First-principles data

formula & symmetry & functional & result \\
\hline
Ba$_{2}$AgAu$_{3}$As$_{4}$ & No. 115 & r2SCAN & electrons per atom (filled shells, Ba 5p) 6.0; band centre from the Fermi level (filled shells, Ba 5p) -13.64 eV; electrons per atom (filled shells, Ag 4d) 9.8; band centre from the Fermi level (filled shells, Ag 4d) -4.70 eV; electrons per atom (filled shells, Au 5d) 9.6; band centre from the Fermi level (filled shells, Au 5d) -4.83 eV \\
CsRu$_{2}$As$_{2}$ & No. 139 & r2SCAN & states at the Fermi level 0.56 per eV per atom \\
Ga$_{7}$AlAs$_{8}$ & No. 216 & r2SCAN & gap slope with pressure 104 meV/GPa; calculated gap slope with log volume -7.56 eV; hydrostatic bulk modulus 72.8 GPa \\
CsGa(SeO$_{3}$)$_{2}$ & No. 12 & r2SCAN & electron density of states mass 4.3 m_e; effective density of conduction states at 300 K 2.2e+20 per cm³; distance to the next conduction band 0.04 eV; hole mass 13 m_e; hole density of states mass 9.0 m_e; effective density of valence states at 300 K 6.8e+20 per cm³ \\
L12 NbZn$_{3}$ & - & r2SCAN & unscreened plasma energy of free electrons 4.61 eV; lowest plasmon 15.10 eV; sunlight absorbed by an opaque piece 52 %; daylight through a 10 nm film 40 %; mean interband ε2 from 800 to 2500 nm 18 \\
Ca$_{2}$Co$_{5}$B$_{4}$ & No. 69 & r2SCAN & colour CIELAB (L*) 75; colour CIELAB (a*) -2; colour CIELAB (b*) 6; colour CIELAB (C*) 7 \\
GdYCr2O8 & I-4m2 & r2SCAN+U & field gradient Vzz (Gd) 2.38 ×10²¹ V/m²; field gradient's asymmetry (Gd) 0.00; quadrupole coupling size (Gd) 73.2 MHz; highest NQR line (Gd) 36.6 MHz; field gradient Vzz (Y) 3.37 ×10²¹ V/m²; field gradient's asymmetry (Y) 0.00 \\
Hf$_{4}$NiCuP$_{2}$ & No. 6 & r2SCAN & states at the Fermi level per eV per atom of its element (Hf 5d) 0.87; states at the Fermi level per eV per atom of its element (Ni 3d) 0.67; states at the Fermi level per eV per atom of its element (Cu 3d) 0.17; states at the Fermi level per eV per atom of its element (P 3p) 0.075 \\